## Sc₇BCl₁₂ [R3, no. 146], (112̄0) surface plane, outermost layer Cl, subsurface Cl and Cl, from the bulk band edges
r²SCAN results
ionization potential (IP): 4.17 eV

## Sr3B2S6 [C2/c], (001) surface, ending in S over Sr, from the bulk band edges
r²SCAN results
ionization potential (IP): 4.93 eV

## CdZn2S3 [Cc], (101) surface, ending in S over CdZn2S, from the bulk band edges
r²SCAN results
ionization potential (IP): 6.24 eV

## Cd₃Mg₂TeS₄ [I4̄m2, no. 119], (100) surface plane, outermost layer Cd3Mg2TeS4, subsurface Cd3Mg2TeS4, from the bulk band edges
r²SCAN+rVV10 results
ionization potential (IP): 5.48 eV

## C₈H₁₆FeN₄Na₂O₄S₂ [P2₁/c, no. 14], (100) surface plane, outermost layer half a layer of Na, subsurface 2 H, from the bulk band edges
r²SCAN+rVV10 results
ionization potential (IP): 5.35 eV

## ordered Cd₀.₅Zn₀.₅O [Pna2₁, no. 33], (010) surface plane, outermost layer O, subsurface CdZn, from the bulk band edges
HSE06 results
ionization potential (IP): 6.71 eV

## In2Si2O7 [C2/m], (010) surface, ending in In over 2 O, from the bulk band edges
r²SCAN results
ionization potential (IP): 7.10 eV

## BaP2O6 [P21/c], (100) surface, ending in O over O and Ba, from the bulk band edges
r²SCAN results
ionization potential (IP): 7.30 eV

## orthorhombic Ca₂Si, (100) surface plane, outermost layer Ca, subsurface Ca and 2 Si, from the bulk band edges
HSE06 results
ionization potential (IP): 2.44 eV

## PN₂H [P2₁2₁2₁, no. 19], (100) surface plane, outermost layer H (out of NH), subsurface N, N (out of NH) and P, from the bulk band edges
r²SCAN results
ionization potential (IP): 4.88 eV

## barium yttrium titanium oxide (Ba₆Y₂Ti₄O₁₇) [P6₃/mmc, no. 194], (101̄0) surface plane, outermost layer 2 O (out of Ba₄Ti₄O₆), subsurface 2 O, Ba₄Ti₄O₄ (out of Ba₄Ti₄O₆) and 8 O, from the bulk band edges
HSE06 results
ionization potential (IP): 6.54 eV

## BaMg2Bi2 [P-3m1], (0001) surface, ending in half a plane of Ba over Bi, from the bulk band edges
r²SCAN+rVV10 results
remark: The ionisation energy lies outside the usual range, so it may be wrong
ionization potential (IP): 1.72 eV

## AlZn₂O₂N [Cmc2₁, no. 36], (310) surface plane, outermost layer ZnO, subsurface ZnAlON, from the bulk band edges
r²SCAN results
ionization potential (IP): 6.36 eV

## barium calcium selenide (BaCa₂Se₃) [P3̄m1, no. 164], (101̄1) surface plane, outermost layer half a layer of Se, subsurface Ca, Se and Ba, from the bulk band edges
HSE06 results
ionization potential (IP): 5.31 eV

## barium molybdenum fluoride (BaMoF₆) [P1̄, no. 2], (011̄) surface plane, outermost layer F, subsurface F, F and BaMo, from the bulk band edges
r²SCAN+U results
ionization potential (IP): 6.92 eV

## anti-bixbyite Ca₃N₂, (110) surface plane, outermost layer Ca₂N, subsurface Ca₂N₂, from the bulk band edges
HSE06 results
ionization potential (IP): 3.44 eV

## NH₄AsO₂ [P2₁/c, no. 14], (101̄) surface plane, outermost layer HAs, subsurface HO₂, from the bulk band edges
r²SCAN+rVV10 results
ionization potential (IP): 5.28 eV

## titanium sulfide (TiS₃) [P2₁/m, no. 11], (101̄) surface plane, outermost layer S, subsurface 2 S, from the bulk band edges
r²SCAN+rVV10 results
ionization potential (IP): 5.47 eV

## Al₄Mg₂Si₅O₁₈ [Cccm, no. 66], (111) surface plane, outermost layer half a layer of O, subsurface MgO, from the bulk band edges
r²SCAN results
ionization potential (IP): 8.02 eV

## PtFeSbO₆ [P3̄1c, no. 163], (101̄0) surface plane, outermost layer PtO₂ (out of PtSbO₄), subsurface SbO₂ (out of PtSbO₄) and Fe₂O₄, from the bulk band edges
r²SCAN+U results
ionization potential (IP): 6.39 eV

## strontium calcium oxide (SrCa₅O₆) [C2/m, no. 12], (101̄) surface plane, outermost layer SrCa₅O₆, subsurface SrCa₅O₆, from the bulk band edges
HSE06 results
ionization potential (IP): 4.87 eV

## BaS₂O₇ [P1̄, no. 2], (011̄) surface plane, outermost layer O, subsurface S and 2 O, from the bulk band edges
HSE06 results
ionization potential (IP): 9.73 eV

## strontium bismuth tantalum oxide (SrBi₂Ta₂O₉) [Aea2, no. 41], (100) surface plane, outermost layer half a layer of O, subsurface SrBi₂Ta₂O₃, from the bulk band edges
HSE06 results
ionization potential (IP): 7.82 eV

## lutetium aluminum oxide (LuAlO₃) [Imma, no. 74], (121) surface plane, outermost layer 2 O, subsurface O, from the bulk band edges
r²SCAN results
ionization potential (IP): 7.13 eV

## wollastonite-2M (CaSiO₃), (102̄) surface plane, outermost layer O (out of Ca₂O), subsurface 2 Ca (out of Ca₂O) and O, from the bulk band edges
r²SCAN results
ionization potential (IP): 6.06 eV

## BeGeAsP [Cc, no. 9], (110) surface plane, outermost layer half a layer of As, subsurface Be, from the bulk band edges
HSE06 results
ionization potential (IP): 5.09 eV

## CaRu2O6 [P-31m], (10-11) surface, ending in O over O and Ru, from the bulk band edges
r²SCAN results
ionization potential (IP): 6.24 eV

## half-Heusler RhHfSb, (100) surface plane, outermost layer half a layer of Rh, subsurface HfSb, from the bulk band edges
HSE06 results
ionization potential (IP): 4.34 eV

## CaScO₄B [Pnma, no. 62], (210) surface plane, outermost layer 3 O, subsurface OB, from the bulk band edges
HSE06 results
ionization potential (IP): 6.85 eV

## silver bismuth chromium oxide (AgBiCr₂O₈) [I4̄, no. 82], (112) surface plane, outermost layer O, subsurface O, O and O, from the bulk band edges
r²SCAN results
ionization potential (IP): 7.29 eV

## SnCa₂O₂S₂ [C2/m, no. 12], (201̄) surface plane, outermost layer Ca, subsurface O, from the bulk band edges
r²SCAN results
ionization potential (IP): 4.94 eV

## dittmarite-type KNiPO₄·H₂O, (100) surface plane, outermost layer O, subsurface H, from the bulk band edges
HSE06 results
ionization potential (IP): 7.09 eV